Simulation summary

Task: estimate the DFT-PBEsol result for rhombohedral Al$_{2}$In$_{3}$NAs$_{4}$ (R3m).
Answer: D(E) averaged from about 0.2 eV below to about 0.2 eV above E$_{F}$ 0.075 states/eV per atom

Q: What does DFT-r2SCAN give for MgZn3Se3Te (Pmm2) (on the lattice of CdZn3Se3Te)?
A: The min. optical phonon freq. at Γ (imag. as negative) is 51.24 1/cm.

Task: estimate the DFT-PBEsol result for hexagonal MgPdSr (P-6m2).
Answer: Debye temperature from elastic constants 189.5 K

Q: What does DFT-HSE06 give for SrMo2O4 (I41/amd)?
A: The volume per atom is 13.1 Å³/atom.